Simulation summary

AgGa3Al(10-10) slab in P63mc, 10.2 Å slab / WC (remark: doubtful) / DOS near EF (about ±0.2 eV) 0.346 states/eV per atom
AlGaS2F2 in Pm / mTASK / theoretical bandgap 5.36 eV
Nb3Se2 in I4/mmm, sheet, 2 monolayers / r2SCAN / DOS near EF (about ±0.2 eV) 0.355 states/eV per atom
NaPSe3 in P-1 / PBEsol / minimum optical phonon frequency ω_min at the Γ point (imaginary modes negative) 38.55 cm⁻¹ / average high-frequency dielectric constant 8.665 / mean long-wavelength refractive index 2.944
Y2ScIrGa3SnGe in Pm / HSE06 / formation energy -0.87 eV/atom
HfMoN2 in P-6m2, neutral Mo-on-Hf antisite, 32-atom cell / r2SCAN / DOS near EF (about ±0.4 eV) 0.459 states/eV per atom
VPd2NiGe2(001) slab in P-4m2, 19.9 Å slab / optB88-vdW / DOS near EF (about ±0.2 eV) 0.794 states/eV per atom / spin polarization near the Fermi level -7.53 % / largest local spin magnetic moment μ_spin 1.589 μ_B
Cs2ClF in P4/mmm / r2SCAN (remark: doubtful: the cell and its end members may not have kept one structure) / energy relative to the composition-weighted average of CsF and CsCl in their Fm-3m forms 101.5 meV atom⁻¹
SiC3O8 in C2 / HSE06 / mean atomic volume 10.0 A^3/atom
SnGeS2Se2 in P21/m / HISS (remark: doubtful) / electron band mass 0.39 mₑ
SrRh6As4 in P-6m2, arsenic-site germanium (9-fold site), 1-in-12 replacement / HSE12s / DOS near EF (about ±0.4 eV) 0.354 states/eV per atom
Fe2RhAu, (100) film, thickness ≈ 8 Å, indexed as {110} in the underlying tetragonal cell, Ag substituted for the outermost Au / PBEsol / electron work function 4.61 eV
TiFePt2 in I4/mmm / HSE06 / net spin moment 0.80 μB/atom
NbPtS3Te in Pm / rVV10 / mean atomic volume 21.5 A^3/atom
La2ZnVO6 in R-3, zinc-site indium, 1-in-4 replacement / SCAN+rVV10 / net spin magnetisation per cell 5 μ_B / largest local spin magnetic moment μ_spin 1.200 μ_B
SnPo in F-43m, (110) surface, 7.6 Å film / PET-MAD-S 1.6 (machine-learned potential) / γ_surf 0.14 J m⁻²
FeCo6Ni2 in Immm / SevenNet-l3i5 (machine-learned potential) / incompressibility 137 GPa
PdGeBi(100) slab in C2/m, 17.5 Å slab / TM / DOS near EF (about ±0.2 eV) 0.394 states/eV per atom
CaMnAsH in P4/nmm, neutral H vacancy, 32-atom cell, from the pure elements / LDA (remark: doubtful: it includes the strain energy of another functional's geometry) / ΔEf 0.91 eV
Ba7Sb4O in C2/m, neutral Ba vacancy (site 4 of 4), 36-atom cell, from the pure elements / PBEsol / ΔEf 3.17 eV
YSiTe3 in P-31m, sheet, 2 layers / r²SCAN+rVV10 / electron band mass 0.35 mₑ
Cd3Hg2STe4(010) slab in P1, 4.5 Å slab / r2SCAN / γ_surf 0.19 J m⁻²
Zr4NiZn3(110) slab in P4/mmm, 11.5 Å slab / SCAN+rVV10 / electron work function 4.14 eV
Sc6Si2C(111) slab in Fm-3m, 20.0 Å slab / HSE06 (remark: doubtful: it includes the strain energy of another functional's geometry) / γ_surf 1.15 J m⁻²
Ag6Al(11-20) slab in R-3, 11.3 Å slab / HSE06 (remark: doubtful: it includes the strain energy of another functional's geometry) / γ_surf 0.95 J m⁻²
Pt2Pd12CdAg in I4/mmm / PBEsol / formation energy -0.07 eV/atom
Mg3IrZn8 in Cm, neutral carbon interstitial, vs. pure elements, 36 atoms/cell / PBEsol / ΔEf 3.06 eV
CoNi2Cu(110) slab in P4/mmm, 7.0 Å slab / PET-OMat-S (machine-learned potential) / γ_surf 2.29 J m⁻²
Nb5Pd4As4, (110) film, thickness ~7 Å, Au replacing the outermost Pd atoms / optB88-vdW / electron work function 4.98 eV
Sc3SeS2 in Immm, neutral vacancy on the selenium sublattice, 30-atom simulation cell / r2SCAN / average outward movement of the atoms coordinating the defect site -0.097 Å / greatest distance moved by any host atom 0.173 Å
AuSb2F12 in P-1, neutral vacancy on the fluorine sublattice (site 4 of 6), 30-atom simulation cell / r²SCAN+D3(BJ) (remark: doubtful: the average over energy may be far from the value at the Fermi level itself, and can even change the other way) / DOS near EF (about ±0.4 eV) 0.200 states/eV per atom
Ca2MgSe3 in Immm, As substituting for Se (site 2 of 2), 1 in 15 / LDA (remark: doubtful: it includes the strain energy of another functional's geometry) / substitution energy 2.91 eV